DFT results

Ni₅S₈ (No. 12)
functional: r2SCAN
density: 4.712 g/cm³
mean distance to the nearest neighbour: 2.194 Å
lattice constant a: 9.419 Å
lattice constant b: 6.565 Å
lattice constant c: 6.400 Å
β of the conventional cell: 101.6 °

PbZnS₂ (No. 156), selenium on the sulfur site (Se_S) (site 4 of 4), 1 in 16
functional: PET-OMat-S (machine-learned potential)
remark: doubtful: it includes the strain energy of another functional's geometry
substitution energy: -0.1 eV

SrPb₂Se₃ (No. 71)
functional: r2SCAN
formation energy: -1.2 eV/atom

La₃Ni₇Cu₂ (No. 12), silver on the nickel site (Ag_Ni) (6-fold site), 1 in 21
functional: r2SCAN+rVV10
density of states within about 0.4 eV of the Fermi level: 0.638 states/eV per atom